First-principles data

1. Rh₆Ir₂Pt (space group C2/m): r²SCAN (remark: metallic, and in good metals electrons carry most of the heat) ratio of bulk to shear moduli (K/G) 1.77, P-wave velocity VP 5.79 km/s, speed of sound (transverse waves) 3.29 km/s, average acoustic velocity 3.66 km/s, Debye temperature TD 452 K, amorphous limit of the lattice thermal conductivity 1.2 W/(m K)
2. BrF₅ (bromine pentafluoride) (space group Cmc2₁): r²SCAN Eg (r2SCAN, no SOC) 4.13 eV
3. Nb₂Mn₃Al (space group P6₃/mmc): r²SCAN incompressibility 113 GPa
4. LiCdZn2F8 (space group C2/m): r²SCAN minimum zinc–fluorine bond distance d_min 1.92 Å, minimum lithium–fluorine bond distance d_min 2.03 Å, minimum cadmium–fluorine bond distance d_min 2.17 Å